First-principles data

According to r2SCAN meta-GGA, PdP$_2$O$_6$ (space group Pmna, #53) has a B/G ratio of 1.85, a longitudinal wave velocity of 4.17 km s⁻¹, a S-wave velocity V$_S$ of 2.33 km s⁻¹, an average acoustic velocity of 2.60 km s⁻¹, a Debye temperature T$_D$ of 324 K and a minimum lattice thermal conductivity κ$_{min}$ of 0.86 W/mK.
At the r2SCAN meta-GGA level, LaPt$_2$CuGa intermetallic (space group I-4m2, #119) (remark: metallic, and in good metals electrons carry most of the heat) shows a B/G ratio of 6.58, a longitudinal wave velocity of 3.63 km s⁻¹, a S-wave velocity V$_S$ of 1.29 km s⁻¹, an average acoustic velocity of 1.47 km s⁻¹, a Debye temperature T$_D$ of 163 K and a minimum lattice thermal conductivity κ$_{min}$ of 0.48 W/mK.
According to r2SCAN meta-GGA, SrHg intermetallic (space group Pm-3m, #221) (remark: metallic, and in good metals electrons carry most of the heat) has a B/G ratio of 1.85, a longitudinal wave velocity of 2.71 km s⁻¹, a S-wave velocity V$_S$ of 1.52 km s⁻¹, an average acoustic velocity of 1.69 km s⁻¹, a Debye temperature T$_D$ of 160 K and a minimum lattice thermal conductivity κ$_{min}$ of 0.32 W/mK.
According to r2SCAN meta-GGA, Hf7ZrO16 (space group P1) has a B/G ratio of 1.88, a longitudinal wave velocity of 6.16 km s⁻¹, a S-wave velocity V$_S$ of 3.44 km s⁻¹, an average acoustic velocity of 3.83 km s⁻¹, a Debye temperature T$_D$ of 510 K and a minimum lattice thermal conductivity κ$_{min}$ of 1.5 W/mK.